Computed values

| Formula | Theory | Energy required to liberate one CO2 molecule [eV per molecule] |
|---|---|---|
| eitelite Na2Mg(CO3)2 | HSE06 | 1.21 |